Calculated properties

Compound; Space group; Case; Theory; Ionisation energy [eV]
orthorhombic Sr2SiO4; #70; (010) surface plane, film thickness 12.7 Å; vdW-DF-cx; 4.50